Simulation summary

Mn₁₂SiGe₃ (Pm3̄m) by GGA-PBEsol (remark: doubtful) => energy of mixing ΔE_mix (reference states: Mn₃Ge and Mn₃Si, both in space group Fm3̄m) 1.743 meV/atom, νH 0.311, isotropic aggregate VP 6.446 km s⁻¹, polycrystalline transverse sound velocity 3.374 km s⁻¹, θD from elastic constants 501.5 K
Mn₆SiGe (P4/mmm) by MACE-MPA-0 (machine-learned potential) => energy of mixing ΔE_mix (reference states: Mn₃Ge and Mn₃Si, both in space group Fm3̄m) 5.230 meV/atom